Computed values

harmonic free energies on r2SCAN+rVV10//rev-vdW-DF2 predicts that the NH₃ adsorbate layer on the Si termination of HfSi(210) (axis convention b < c < a) (slab cell with a surface area of 1.07 nm²) (remark: not checked against measurements; rough, and ignores reactions) has an equilibrium coverage (200 °C, under 10 Pa of NH3) of 2.8 per nm², an equilibrium coverage (300 °C, under 10 Pa of NH3) of 0.9 per nm² and an equilibrium coverage (400 °C, under 10 Pa of NH3) of 0.0 per nm². harmonic free energies on rev-vdW-DF2 predicts that an adlayer of atomic N on Al-terminated D023-ZrAl3(110) (1.47 nm² cell) (remark: not checked against measurements; rough, and ignores reactions; a lower bound, as no denser layer was counted) has an equilibrium coverage (200 °C, under 10 Pa of N2) of 10.2 per nm², an equilibrium coverage (300 °C, under 10 Pa of N2) of 10.2 per nm² and an equilibrium coverage (400 °C, under 10 Pa of N2) of 10.2 per nm². harmonic free energies on optB88-vdW//rev-vdW-DF2 gives an adlayer of atomic Cl on Si/Ti-terminated C54-TiSi2(131) (axes a < b < c) (1.11 nm² cell) (remark: not checked against measurements; rough, and ignores reactions; a lower bound, as no denser layer was counted) an equilibrium coverage (200 °C, under 10 Pa of Cl2) of 10.9 per nm² and an equilibrium coverage (300 °C, under 10 Pa of Cl2) of 10.9 per nm². harmonic free energies on RPBE//rev-vdW-DF2 gives PF₃ adsorbed on Al/Ru-terminated RuAl(110) (slab cell with a surface area of 1.01 nm²) (remark: not checked against measurements; rough, and ignores reactions) an equilibrium coverage (200 °C, under 10 Pa of PF3) of 3.0 per nm², an equilibrium coverage (300 °C, under 10 Pa of PF3) of 0.0 per nm² and an equilibrium coverage (400 °C, under 10 Pa of PF3) of 0.0 per nm². harmonic free energies on rev-vdW-DF2 predicts that bromine adatom layer on the HfN(100) surface exposing both hafnium and nitrogen (slab cell with a surface area of 1.03 nm²) (remark: not checked against measurements; rough, and ignores reactions) has an equilibrium coverage (200 °C, under 10 Pa of Br2) of 8.8 per nm², an equilibrium coverage (300 °C, under 10 Pa of Br2) of 8.8 per nm² and an equilibrium coverage (400 °C, under 10 Pa of Br2) of 8.8 per nm². harmonic free energies on optB88-vdW//rev-vdW-DF2 gives CO adsorbed on Co/Si-terminated CoSi₂(110) (slab cell with a surface area of 1.21 nm²) (remark: not checked against measurements; rough, and ignores reactions) an equilibrium coverage (200 °C, under 10 Pa of CO) of 4.9 per nm², an equilibrium coverage (300 °C, under 10 Pa of CO) of 4.9 per nm² and an equilibrium coverage (400 °C, under 10 Pa of CO) of 4.9 per nm². harmonic free energies on rev-vdW-DF2 gives the PF₃(ads) layer on NiSi(010) (Ni/Si-term., b < a < c) (slab cell with a surface area of 1.16 nm²) (remark: not checked against measurements; rough, and ignores reactions) an equilibrium coverage (200 °C, under 10 Pa of PF3) of 0.0 per nm², an equilibrium coverage (300 °C, under 10 Pa of PF3) of 0.0 per nm² and an equilibrium coverage (400 °C, under 10 Pa of PF3) of 0.0 per nm². harmonic free energies on rev-vdW-DF2 predicts that atomic iodine adsorbed as a layer on Al-terminated Ni₂Al₃(101̄1) (slab cell with a surface area of 1.21 nm²) (remark: not checked against measurements; rough, and ignores reactions; a lower bound, as no denser layer was counted) has an equilibrium coverage (200 °C, under 10 Pa of I2) of 7.4 per nm², an equilibrium coverage (300 °C, under 10 Pa of I2) of 7.4 per nm² and an equilibrium coverage (400 °C, under 10 Pa of I2) of 7.4 per nm². harmonic free energies on r2SCAN+rVV10//rev-vdW-DF2 gives adsorbed NH₃ on the (110) surface of molybdenum (slab cell with a surface area of 1.12 nm²) (remark: rough, and ignores reactions) an equilibrium coverage (200 °C, under 10 Pa of NH3) of 0.9 per nm², an equilibrium coverage (300 °C, under 10 Pa of NH3) of 0.0 per nm² and an equilibrium coverage (400 °C, under 10 Pa of NH3) of 0.0 per nm². harmonic free energies on optB88-vdW//rev-vdW-DF2 predicts that NH₃ adsorbed on Al/Ni-terminated NiAl(110) (slab cell with a surface area of 0.94 nm²) (remark: not checked against measurements; rough, and ignores reactions) has an equilibrium coverage (200 °C, under 10 Pa of NH3) of 0.0 per nm², an equilibrium coverage (300 °C, under 10 Pa of NH3) of 0.0 per nm² and an equilibrium coverage (400 °C, under 10 Pa of NH3) of 0.0 per nm². harmonic free energies on RPBE//rev-vdW-DF2 gives a layer of adsorbed O atoms on Si-terminated ZrSi₂(021) (c < a < b setting) (slab cell with a surface area of 0.92 nm²) (remark: not checked against measurements; rough, and ignores reactions; a lower bound, as no denser layer was counted) an equilibrium coverage (200 °C, under 10 Pa of O2) of 17.5 per nm², an equilibrium coverage (300 °C, under 10 Pa of O2) of 17.5 per nm² and an equilibrium coverage (400 °C, under 10 Pa of O2) of 17.5 per nm². harmonic free energies on rev-vdW-DF2 gives an atomic N adlayer on the Mo/Si-terminated (110) surface of tetragonal MoSi₂ (slab cell with a surface area of 1.25 nm²) (remark: not checked against measurements; rough, and ignores reactions; a lower bound, as no denser layer was counted) an equilibrium coverage (200 °C, under 10 Pa of N2) of 2.4 per nm², an equilibrium coverage (300 °C, under 10 Pa of N2) of 2.4 per nm² and an equilibrium coverage (400 °C, under 10 Pa of N2) of 2.4 per nm². harmonic free energies on rev-vdW-DF2 gives ruthenium (0001) substrate carrying an adsorbed layer of atomic zinc (slab cell with a surface area of 1.02 nm²) (remark: not checked against measurements; rough, and ignores reactions; a lower bound, as no denser layer was counted) an equilibrium coverage (200 °C, under 10 Pa of Zn) of 15.7 per nm², an equilibrium coverage (300 °C, under 10 Pa of Zn) of 15.7 per nm² and an equilibrium coverage (400 °C, under 10 Pa of Zn) of 15.7 per nm². harmonic free energies on optB88-vdW//rev-vdW-DF2 predicts that adsorbed PF₃ on the (111) surface of platinum (slab cell with a surface area of 1.29 nm²) (remark: rough, and ignores reactions) has an equilibrium coverage (200 °C, under 10 Pa of PF3) of 3.9 per nm², an equilibrium coverage (300 °C, under 10 Pa of PF3) of 3.1 per nm² and an equilibrium coverage (400 °C, under 10 Pa of PF3) of 0.0 per nm². harmonic free energies on r2SCAN+rVV10//rev-vdW-DF2 predicts that an adlayer of atomic O on Ni(111) (0.85 nm² cell) (remark: not checked against measurements; rough, and ignores reactions; a lower bound, as no denser layer was counted) has an equilibrium coverage (200 °C, under 10 Pa of O2) of 14.2 per nm², an equilibrium coverage (300 °C, under 10 Pa of O2) of 11.8 per nm² and an equilibrium coverage (400 °C, under 10 Pa of O2) of 11.8 per nm². harmonic free energies on RPBE//rev-vdW-DF2 predicts that cobalt (0001) substrate carrying an adsorbed layer of atomic oxygen (slab cell with a surface area of 0.85 nm²) (remark: not checked against measurements; rough, and ignores reactions) has an equilibrium coverage (200 °C, under 10 Pa of O2) of 11.8 per nm², an equilibrium coverage (300 °C, under 10 Pa of O2) of 11.8 per nm² and an equilibrium coverage (400 °C, under 10 Pa of O2) of 11.8 per nm².